Q: What does PET-OMat-S (machine-learned potential) give for monoclinic CsZnSbBr4Cl2 (C2)?
A: The transverse wave speed cT in a polycrystalline solid is 1.083 km s⁻¹ and the Debye temperature from elastic constants is 107.6 K.

Q: What does HSE06 give for orthorhombic La2Ni2Al (Immm)?
A: The enthalpy of formation is -0.44 eV per atom.

Q: What does PET-OMAD-S (machine-learned potential) give for monoclinic Mg4GeSe3S2 (Cm)?
A: The transverse wave speed cT in a polycrystalline solid is 3.276 km s⁻¹ and the Debye temperature from elastic constants is 402.0 K.

Q: What does r²SCAN give for trigonal Mg3Cd3Se2Te4 (P3m1) (-0.5% (0001) biaxial strain)?
A: The lattice strain Δd/d0 of the (0001) planes is 0.414 %.

Q: What does optB88-vdW give for cubic Cu3SbS4 (P-43m) (under uniaxial strain of -2.4% in the [111] direction)?
A: The density of states N(E) averaged over approximately EF ± 0.2 eV is 0.402 states/eV per atom, the total energy per atom referenced to zero strain is 2.537 meV atom⁻¹ and the uniaxial stress σ (positive in tension) is -1.563 GPa.

Task: estimate the PBEsol result for rhombohedral Ti2TaVC4 (R-3m).
Answer: lowest zone-centre optic mode frequency (negative when imaginary) 121.2 cm⁻¹, phonon-limited in-plane resistivity ρab at 300 K 25.79 micro-ohm cm, c-axis ρe-ph at 300 K 23.99 micro-ohm cm, total EPC strength λ 0.530 and mean free path of electrons at 300 K 4.971 nm

Q: What does HSE06 give for Pb3SnTe4 (C2/m)?
A: The volume is 34.0 Å³ per atom.

Task: estimate the SCAN result for tetragonal Ru3Pt2Ni (P4/mmm).
Answer: density of states N(E) averaged over approximately EF ± 0.2 eV 1.133 states/eV per atom

Q: What does r²SCAN give for WFe5 (P-62m) (on the lattice of WNi5)?
A: The net magnetization is 1.72 Bohr magnetons per atom.

Task: estimate the PET-MAD-S 1.6 (machine-learned potential) result for RuPtCuAl3 (Amm2).
Answer: polycrystalline shear modulus in the Voigt-Reuss-Hill approximation 72.55 GPa, Hill Young's modulus EH 187.3 GPa, Hill-averaged Poisson ratio 0.290, longitudinal wave speed cL in a polycrystal 5.301 km s⁻¹, transverse wave speed cT in a polycrystalline solid 2.881 km s⁻¹ and Debye temperature from elastic constants 397.5 K

Q: What does r²SCAN give for monoclinic BaSrCdTeO6 (Cm) (cell parameters taken from BaSrZnTeO6) (remark: without LO-TO splitting)?
A: The highest phonon wavenumber at q = 0 (without LO–TO splitting) is 808 cm⁻¹.

Task: estimate the r²SCAN result for YScO3 (R3c).
Answer: average ε∞ 4.171, isotropically averaged refractive index n(λ → ∞) 2.042 and optical birefringence (extraordinary minus ordinary) -0.062